First-principles data

| formula | space group | method | calculated E_gap [eV] |
|---|---|---|---|
| Ga5 Lu4 Sc1 | P4/mmm | MS-B86bl | 0.00 |